Calculated properties

## amorphous InGaZnO4 of low density (4.75 g/cm³), O atom (bonded to 1 In, 1 Ga and 1 Zn; 3.51 Å from the defect) at an O vacancy (charge 0; the missing O was bonded to 1 In and 2 Ga; nearest metals Ga at 1.5 Å, In at 1.9 Å, Ga at 2.7 Å, Zn at 3.2 Å and Zn at 3.3 Å)
LAK on r2SCAN geometries results
remark: such values missed their lab check; a learned potential made the glass
¹⁷O C_Q: 4.89 MHz